GaAlP2 [P3m1], -1% uniaxial strain along [11-20] / GGA-PBEsol / lattice constant a: 3.847 Å / unit-cell parameter c: 6.343 Å / crystal density: 3.262 g cm⁻³ / mean nearest-neighbour (NN) spacing: 2.352 Å / smallest first-neighbour distance of gallium: 2.353 Å / longest center-to-vertex distance in the Ga coordination polyhedron: 2.363 Å
CoPdNi [P3m1] / GGA-PBE / lattice constant a: 2.631 Å / unit-cell parameter c: 6.305 Å / crystal density: 9.841 g cm⁻³ / mean nearest-neighbour (NN) spacing: 2.509 Å
Lu4PdGe8 [Pmm2], at 10 GPa / GGA-PBEsol / lattice constant a: 3.793 Å / b-axis lattice constant: 3.855 Å / unit-cell parameter c: 15.44 Å / crystal density: 10.20 g cm⁻³ / mean nearest-neighbour (NN) spacing: 2.605 Å / smallest first-neighbour distance of palladium: 2.353 Å
HfTa2C3 [Immm], -1% biaxial strain in the (001) plane / LDA / lattice constant a: 3.119 Å / b-axis lattice constant: 4.418 Å / unit-cell parameter c: 9.515 Å / crystal density: 14.60 g cm⁻³ / mean nearest-neighbour (NN) spacing: 2.207 Å / smallest first-neighbour distance of tantalum: 2.206 Å
CuSn4AuBi4 [C2], +1.6% biaxial strain in the (001) plane / GGA-PBE / lattice constant a: 6.789 Å / b-axis lattice constant: 12.86 Å / unit-cell parameter c: 6.512 Å / crystal density: 9.177 g cm⁻³ / mean nearest-neighbour (NN) spacing: 2.892 Å / smallest first-neighbour distance of tin: 2.778 Å
Pr3CrB5C2 [Cmcm] / GGA-PBE / lattice constant a: 3.441 Å / b-axis lattice constant: 16.04 Å / unit-cell parameter c: 10.44 Å
YLuSi2O7 [C2] / GGA-PBEsol / lattice constant a: 6.780 Å / b-axis lattice constant: 8.851 Å / unit-cell parameter c: 4.726 Å / crystal density: 5.170 g cm⁻³ / mean nearest-neighbour (NN) spacing: 1.740 Å / lattice angle β of the conventional cell: 101.9 °
Sn4S5Se2Te [Cm], +1.5% biaxial strain in the (001) plane / r²SCAN / lattice constant a: 13.25 Å / b-axis lattice constant: 7.726 Å / unit-cell parameter c: 7.580 Å / crystal density: 4.798 g cm⁻³ / mean nearest-neighbour (NN) spacing: 2.642 Å / smallest first-neighbour distance of tin: 2.580 Å
BaAl2HfO6 [Imm2] / GGA-PBE / lattice constant a: 5.537 Å / b-axis lattice constant: 7.596 Å / unit-cell parameter c: 5.356 Å / crystal density: 6.867 g cm⁻³ / mean nearest-neighbour (NN) spacing: 2.002 Å
Cu2InGaO4 [P-3m1] / GGA-PBE / lattice constant a: 3.186 Å / unit-cell parameter c: 11.64 Å / crystal density: 6.092 g cm⁻³ / mean nearest-neighbour (NN) spacing: 1.922 Å / smallest first-neighbour distance of gallium: 2.075 Å / longest center-to-vertex distance in the Ga coordination polyhedron: 2.075 Å
lithium tetrathiophosphate [I-42m], +0.75% biaxial strain in the (110) plane / GGA-PBE / lattice constant a: 5.585 Å / unit-cell parameter c: 10.27 Å / crystal density: 1.867 g cm⁻³ / mean nearest-neighbour (NN) spacing: 2.216 Å / smallest first-neighbour distance of lithium: 2.419 Å / longest center-to-vertex distance in the Li coordination polyhedron: 2.575 Å
Ca3Ga8 [Immm], -1% biaxial strain in the (001) plane / r²SCAN / lattice constant a: 4.224 Å / b-axis lattice constant: 4.252 Å / unit-cell parameter c: 25.58 Å / crystal density: 4.901 g cm⁻³ / mean nearest-neighbour (NN) spacing: 2.678 Å / smallest first-neighbour distance of calcium: 3.214 Å